Simulation summary

At the PBEsol, for the best-conducting or the mean polarisation level, orthorhombic ZrSCl (space group Pmmn, No. 59) (wavelength: 633, thickness: 10) shows an energy of the lowest plasmon for the best-conducting or the mean polarisation of 2.20 eV.
According to r2SCAN+rVV10, for the best-conducting or the mean polarisation, trigonal K3Au4Zn5 (space group P-3m1, No. 164) (wavelength: 633, thickness: 10) has an energy of the lowest plasmon for the best-conducting or the mean polarisation of 7.36 eV.
At the r2SCAN, for the best-conducting or the mean polarisation level, tetragonal CaLu2C6 (space group I4/mmm, No. 139) shows an energy of the lowest plasmon for the best-conducting or the mean polarisation of 2.69 eV.
According to r2SCAN, for the best-conducting or the mean polarisation, Pt2PdSi (space group Cmcm) has an energy of the lowest plasmon for the best-conducting or the mean polarisation of 19.22 eV.
At the r2SCAN, for the best-conducting or the mean polarisation level, NaCu4S4 (space group P-3m1) shows an energy of the lowest plasmon for the best-conducting or the mean polarisation of 1.52 eV.
According to r2SCAN, for the best-conducting or the mean polarisation, Mg2RhSi (space group F-43m) (remark: above a zero of ε1 at 1.56 eV that is too damped to count) has an energy of the lowest plasmon for the best-conducting or the mean polarisation of 16.65 eV.
At the r2SCAN, for the best-conducting or the mean polarisation level, tetragonal CaNiAs (space group I41md, No. 109) (remark: above a zero of ε1 at 1.08 eV that is too damped to count) shows an energy of the lowest plasmon for the best-conducting or the mean polarisation of 14.97 eV.
At the r2SCAN, for the best-conducting or the mean polarisation level, hexagonal SrGa2 (space group P6/mmm, No. 191) shows an energy of the lowest plasmon for the best-conducting or the mean polarisation of 11.76 eV.
According to r2SCAN, for the best-conducting or the mean polarisation, hexagonal Li2Zn3Al (space group P63/mmc, No. 194) has an energy of the lowest plasmon for the best-conducting or the mean polarisation of 12.33 eV.
According to PBEsol, for the best-conducting or the mean polarisation, cubic Zr2CdTe (space group Fm-3m, No. 225) (wavelength: 633, thickness: 10) has an energy of the lowest plasmon for the best-conducting or the mean polarisation of 16.41 eV.
According to PBEsol, for the best-conducting or the mean polarisation, hexagonal LiMgIr (space group P63/mmc, No. 194) (wavelength: 633, thickness: 10) (remark: above a zero of ε1 at 3.01 eV that is too damped to count) has an energy of the lowest plasmon for the best-conducting or the mean polarisation of 13.93 eV.
At the PBE, for the best-conducting or the mean polarisation level, rhombohedral MgPt4In4 (space group R-3m, No. 166) (wavelength: 633, thickness: 10) shows an energy of the lowest plasmon for the best-conducting or the mean polarisation of 11.36 eV.
According to r2SCAN, for the best-conducting or the mean polarisation, tetragonal LiZrPt2 (space group P4/mmm, No. 123) (remark: above a zero of ε1 at 1.22 eV that is too damped to count) has an energy of the lowest plasmon for the best-conducting or the mean polarisation of 11.38 eV.
According to r2SCAN, for the best-conducting or the mean polarisation, rhombohedral SrTaN2 (space group R-3m, No. 166) (remark: above a zero of ε1 at 1.88 eV that is too damped to count) has an energy of the lowest plasmon for the best-conducting or the mean polarisation of 13.88 eV.
According to r2SCAN, for the best-conducting or the mean polarisation, hexagonal LuMgAl (space group P-62m, No. 189) has an energy of the lowest plasmon for the best-conducting or the mean polarisation of 13.31 eV.
According to PBE, for the best-conducting or the mean polarisation, hexagonal Li3Sr2Al (space group P63/mmc, No. 194) (wavelength: 300, thickness: 10) has an energy of the lowest plasmon for the best-conducting or the mean polarisation of 8.80 eV.
At the r2SCAN+rVV10, for the best-conducting or the mean polarisation level, trigonal BaTh2P3 (space group P-3m1, No. 164) shows an energy of the lowest plasmon for the best-conducting or the mean polarisation of 1.07 eV.
According to PBEsol, for the best-conducting or the mean polarisation, rhombohedral Pd4ZnAl3 (space group R-3m, No. 166) (wavelength: 633, thickness: 10) has an energy of the lowest plasmon for the best-conducting or the mean polarisation of 18.64 eV.
According to r2SCAN, for the best-conducting or the mean polarisation, cubic BaSrPt (space group F-43m, No. 216) (remark: above a zero of ε1 at 0.23 eV that is too damped to count) has an energy of the lowest plasmon for the best-conducting or the mean polarisation of 2.53 eV.
At the r2SCAN, for the best-conducting or the mean polarisation level, rhombohedral Li3Ge (space group R3m, No. 160) (remark: above a zero of ε1 at 1.35 eV that is too damped to count) shows an energy of the lowest plasmon for the best-conducting or the mean polarisation of 13.08 eV.
According to PBEsol, for the best-conducting or the mean polarisation, cubic SrTl7 (space group Fm-3m, No. 225) (wavelength: 532, thickness: 10) has an energy of the lowest plasmon for the best-conducting or the mean polarisation of 10.03 eV.
According to r2SCAN, for the best-conducting or the mean polarisation, cubic MgCu2Ga (space group Fm-3m, No. 225) (remark: above a zero of ε1 at 1.71 eV that is too damped to count) has an energy of the lowest plasmon for the best-conducting or the mean polarisation of 14.71 eV.
According to r2SCAN, for the best-conducting or the mean polarisation, tetragonal NbPd3In2 (space group P4/mmm, No. 123) (remark: above a zero of ε1 at 1.96 eV that is too damped to count) has an energy of the lowest plasmon for the best-conducting or the mean polarisation of 11.80 eV.
At the r2SCAN, for the best-conducting or the mean polarisation level, rhombohedral Ba6PdPt (space group R-3, No. 148) shows an energy of the lowest plasmon for the best-conducting or the mean polarisation of 6.34 eV.
According to r2SCAN+rVV10, for the best-conducting or the mean polarisation, tetragonal Ca2NiIrN2 (space group P42/mnm, No. 136) has an energy of the lowest plasmon for the best-conducting or the mean polarisation of 12.41 eV.
According to r2SCAN+rVV10, for the best-conducting or the mean polarisation, RbW4S8 (space group P-1) (wavelength: 633, thickness: 10) has an energy of the lowest plasmon for the best-conducting or the mean polarisation of 0.69 eV and a photon energy at which transitions between bands give an ε2 of 1 for the best-conducting or the mean polarisation of 0.66 eV.
At the r2SCAN, for the best-conducting or the mean polarisation level, LiMgSn4 (space group P4/mmm) shows an energy of the lowest plasmon for the best-conducting or the mean polarisation of 13.91 eV.
At the PBEsol, for the best-conducting or the mean polarisation level, cubic Pt4Al5Si3 (space group P-43m, No. 215) (wavelength: 532, thickness: 10) shows an energy of the lowest plasmon for the best-conducting or the mean polarisation of 2.33 eV.
At the r2SCAN, for the best-conducting or the mean polarisation level, Li3AlGe (space group R3m) shows an energy of the lowest plasmon for the best-conducting or the mean polarisation of 13.66 eV.
According to r2SCAN, for the best-conducting or the mean polarisation, trigonal Zr2CCl2 (space group P-3m1, No. 164) has an energy of the lowest plasmon for the best-conducting or the mean polarisation of 10.00 eV.
At the r2SCAN, for the best-conducting or the mean polarisation level, LiPtBi (space group F-43m) (wavelength: 450, thickness: 10) shows an energy of the lowest plasmon for the best-conducting or the mean polarisation of 14.38 eV.
According to PBE, for the best-conducting or the mean polarisation, LuPdZn (space group P-62m) (wavelength: 633, thickness: 10) has an energy of the lowest plasmon for the best-conducting or the mean polarisation of 12.47 eV.